DFT results

[PBE] SiO₂ (space group P6₂22), -0.8% biaxial strain in the (11-20) plane: strain-induced change in total energy = 1.306 meV atom⁻¹, average of the two in-plane principal stresses (tension taken as positive) = -1.672 GPa
[rigid-ion Morse (force field)] ordered Ge₀.₂₅Si₀.₇₅O₂ (space group C2), -1.6% biaxial strain in the (100) plane: strain-induced change in total energy = 0.669 meV atom⁻¹, average of the two in-plane principal stresses (tension taken as positive) = -0.491 GPa
[SevenNet-0 (machine-learned potential)] Pt₂NiAg₂Cu₇ (space group Pmmm), -3.6% biaxial strain in the (001) plane: strain-induced change in total energy = 17.89 meV atom⁻¹, average of the two in-plane principal stresses (tension taken as positive) = -6.564 GPa
[PBE+D3(BJ)] ordered AlAs₀.₅Sb₀.₅ (space group R3m), +1.5% shear strain between [1-100] and [0001]: strain-induced change in total energy = 0.556 meV atom⁻¹, shearing stress (τ) = 0.455 GPa
[PBE] ordered Cd₀.₂Hg₀.₈Te (space group I-4m2), +1.5% biaxial strain in the (100) plane, other dimensions held: strain-induced change in total energy = 3.731 meV atom⁻¹, average of the two in-plane principal stresses (tension taken as positive) = 1.095 GPa
[rigid-ion Morse (force field)] GeSi₂O₆ (space group C222), +1.6% uniaxial strain along [001], other dimensions held: strain-induced change in total energy = 2.115 meV atom⁻¹, applied uniaxial stress (σ > 0 for tension) = 2.839 GPa
[PET-OMat-S (machine-learned potential)] Ta₃S₄ (space group C2/m), +1% uniaxial strain along [100]: strain-induced change in total energy = 0.726 meV atom⁻¹, applied uniaxial stress (σ > 0 for tension) = 1.321 GPa
[LDA] columbite-type SnO₂, -1% biaxial strain in the (010) plane: strain-induced change in total energy = 2.232 meV atom⁻¹, average of the two in-plane principal stresses (tension taken as positive) = -3.054 GPa